Computed values

1. adsorbate-free hexagonal La₂O₃(0001), I atom (in H2ISi; bonded to Si, and to La of the surface) of reacted SiH2I2 (split into H2ISi (on La and O) and I (on La)), surface coverage 0.83 nm⁻²: r²SCAN+rVV10 (remark: other products may be lower) bond length I-Si 2.47 Å, bond length I-La (to the surface) 3.66 Å, height above the adsorbate-free surface's top heavy atom 3.1 Å